First-principles data

Calculations on Ru(C6H6)(chd) adsorbed on Ru(0001) precovered with 5.0 O per nm² (1.59 nm² cell, chd: 1,3-cyclohexadiene) with rev-vdW-DF2 yield a nearest-neighbour C_ads–Ru_surf distance of 2.30 Å, a longest intra-adsorbate Ru-C bond length of 2.30 Å and a longest C-C bond length in the adsorbate of 1.54 Å.